r2SCAN+rVV10 predicts that 4H-SiC(0001) with a full H monolayer on the surface Si atoms, after 6.1 nm⁻² of the H have been replaced by Br (0.98 nm² supercell) (remark: from a provisional projection; on the hexagonally stacked one of this polytype's two terraces) has a bond-averaged Br-Si ICOHP for added Br atoms with Si coordination number 1 of -6.60 eV and a mean Br-Si bond order (ICOBI) for added Br bonded to 1 Si of 0.89.
HSE06 on r2SCAN geometries gives an O atom (bonded to 1 In and 3 Zn; 3.42 Å from the defect) at interstitial H (charge -1; as a hydroxyl; nearest metals Zn at 2.5 Å, Zn at 2.5 Å, In at 2.7 Å, Zn at 2.7 Å and Zn at 2.8 Å) in amorphous indium gallium zinc oxide with an atomic ratio of In:Ga:Zn = 1:1:4 (remark: such values missed their lab check; a learned potential made the glass; metals trap two of the electrons, and in HSE06 such forms are almost never as stable as charge +1; includes a lasting rearrangement of the glass) a nuclear quadrupole coupling constant C_Q of ¹⁷O of -1.71 MHz.
r2SCAN+rVV10 gives one Na atom on suspended single-layer 1H-WS₂ with two adjacent S2 double vacancies, each an empty column (at its landing site) a closest Na–S distance of 3.16 angstrom.
B3LYP-D4/C-PCM gives the second transition state in the aqueous cleavage of the Zn-O bond of Zn(OH)(H2O)2-OIn(OH)2(H2O) (a cluster model of an oxide of In, Ga, Zn or Sn, such as IGZO or ITO) by H3PO4 (3 further explicit waters, etchant at 1 mol/L, a path on which the metal first binds the new group; at this point: Zn-O breaks and H transfer) a Zn–O(leaving group) distance of 2.563 angstrom and a magnitude of the unstable-mode frequency of 79 cm-1.
r2SCAN predicts that the B-Zr pair (BAl–ZrAl) in aluminum nitride (charge +1, atom: B with 4 N at 1.63 to 1.70 Å, part of the defect) has a B Bader charge q (ground state) of 2.14 e.
r2SCAN predicts that the Li-H pair (Li_Mg–Hᵢ) in magnesium oxide (defect charge of 0) has a Bader effective charge of an individual O atom at a distance of 1.7 Å from the defect center of -1.51 e, a Bader effective charge of an individual O atom at a distance of 2.0 Å from the defect center of -1.64 e, an average Bader charge of 2 O atoms 2.2 Å from the defect center of -1.66 e, a Bader effective charge of an individual O atom at a distance of 2.3 Å from the defect center of -1.66 e, a Bader effective charge of an individual O atom at a distance of 2.7 Å from the defect center of -1.65 e and an average Bader charge of 3 Mg atoms 2.7 Å from the defect center of 1.67 e.
r2SCAN predicts that the S-H pair (S_As–Hᵢ) in gallium arsenide (spin magnetic moments of 0 and 1 μB in charge states +2 and +1, respectively, metastable in charge state +2) (remark: one charge is never the lowest (negative U); the pair isn't bound at some charges; the carrier changes its orbital on the way; such barriers missed their lab check, and real ones can be far lower) has a ΔEb for e⁻ capture (Marcus), initial charge state +2 of 0.00 eV, a ΔEb for hole capture, q = +1 (classical, from potential energy curves along the configuration coordinate) of 0.09 eV and an activation barrier for capture of a hole at charge +1, Marcus model of 0.05 eV.
r2SCAN+rVV10//rev-vdW-DF2 gives SiH₃Cl* → SiH₂Cl* + H* on F-precovered, Si-terminated tetragonal MoSi₂(112) (16.9 F/nm²) (supercell area of 1.24 nm²) (remark: the same calculation in rev-vdW-DF2 missed its lab check on clean surfaces' barriers; the layer has a lower arrangement that the search missed; the surface itself rearranges; the layer rearranges into a higher form than its reference, and a lower one may exist; may include a further rebuilding of the surface) a transition-state energy referenced to the vapour-phase reactant of 1.30 eV.
r2SCAN gives an Al vacancy near the interface of pseudomorphic Al₀.₅Ga₀.₅N on GaN(0001) (6.0 Å inside Al₀.₅Ga₀.₅N, measured from interface 2 with the N-polar (000-1) face of GaN, bonded to 4 N) (remark: one site in one model; one charge is only metastable; the defect moves or rebonds away from this site; a broken-symmetry spin state; the same calculation in HSE06 missed its lab check) a (+2/+1) charge transition level above the VBM of GaN of -0.35 eV.
HSE06 ΔSCF on r2SCAN geometries predicts that the C-Si pair (CN–SiB) in c-boron nitride (charge 0, atom: C with 3 B at 1.55 Å and 1 Si at 1.69 Å, part of the defect) (remark: such values missed their lab check) has a C 1s core-level shift with respect to C_N in the -1 charge state of 1.14 eV.
ωB97M-V without VV10//ωB97X-D3(BJ) gives gaseous YCl2(NHtBu) (name: (tert-butylamido)dichloroyttrium) a permanent dipole moment of 3.51 D.
transition-state theory on r2SCAN+rVV10 gives the reaction B2H6 → H* + B2H5* (dissociative adsorption) on bare TiN(100) (1.16 nm² cell) (remark: this method missed its lab check on barriers; a lower path may exist) a log10 of the surface reaction rate constant in s⁻¹, starting from the adsorbed state, at 300 °C of 0.5 and a log10 of the surface reaction rate constant in s⁻¹, starting from the adsorbed state, at 400 °C of 2.4.